Computed values

When Rh₂ZrS₅ (space group P1̄) is calculated with r2SCAN+rVV10, the volume per atom is 19.2 Å³ per atom.
When Rb2MgHfO4 (space group Pnnm) is calculated with r2SCAN, the shear modulus of elasticity is 58 GPa and the Young's modulus E is 146 GPa.
When Hg5GaP2O (space group Pca21) is calculated with r2SCAN+rVV10, the volume per atom is 21.5 Å³ per atom.
When Mn₂AlGe₂ (space group P2₁/m) is calculated with r2SCAN, the net magnetic moment μ is 0.00 μ_B/atom.
We ran G₀W₀@HSE06 on CuHgO₂ (space group C2/m) (start: HSE06) and found that its bandgap from single-shot GW on top of HSE06 is 2.99 eV, its smallest direct QP gap between same-spin bands from one-shot GW on HSE06 is 3.02 eV, its spin splitting of the conduction band edge (HSE06+G0W0) is 0.00 eV and its valence band edge spin splitting (HSE06+G0W0) is 0.00 eV.
When Ba₄CoFeN₄ (space group Pnma) is calculated with r2SCAN, the formation enthalpy is -0.60 eV/atom.
We ran r2SCAN on Ga2C (space group P-1) and found that its volume per atom is 16.0 Å³ per atom.
We ran r2SCAN+rVV10 on SrSn₃Se₄ (space group Pm3̄m) and found that its shear modulus of elasticity is 29 GPa and its Young's modulus E is 73 GPa.